Calculated properties

wurtzite GaN in P63mc, F on N's site next to Mn on Ga's site, in its lowest form at each charge
functional: DD-r2SCAN
remark: not checked against measurements
relaxation volume (charge +1, Fermi level at the valence band top): 8.3 Å³
relaxation volume (charge +1, Fermi level at the conduction band bottom): 14.4 Å³
slope of the formation energy with tensile biaxial strain in the (001) plane (charge +1, Fermi level at the valence band top): -201 meV/%
slope of the formation energy with tensile strain under uniaxial stress along [100] (charge +1, Fermi level at the valence band top, minimum over orientations): -72 meV/%
slope of the formation energy with tensile strain under uniaxial stress along [100] (charge +1, Fermi level at the valence band top, maximum over orientations): -65 meV/%

diamond-cubic Ge in Fd-3m, no. 227, V_Ge-V_Ge complex, lowest-energy configuration for each charge state
functional: DFT-r2SCAN
remark: the spin is unsure
relaxation volume (charge 0): -26.9 Å³
slope of the formation energy with tensile biaxial strain in the (001) plane (charge 0): 157 meV/%
slope of the formation energy with tensile strain under uniaxial stress along [110] (charge 0, minimum over orientations): 23 meV/%
slope of the formation energy with tensile strain under uniaxial stress along [110] (charge 0, maximum over orientations): 131 meV/%